First-principles data

* In3SeF7, sheet: WC (remark: doubtful) VBM depth below vacuum 7.51 eV
* AgNaF2 [C2/m], (100) surface plane, d_slab = 8.2 Å: HSEsol VBM depth below vacuum 6.85 eV
* ZnAcPO [P4/nmm], (100) surface plane, d_slab = 18.3 Å: mBEEF VBM depth below vacuum 4.00 eV
* ZnSnSSe, 2D sheet: r²SCAN+rVV10 (remark: doubtful) VBM depth below vacuum 5.82 eV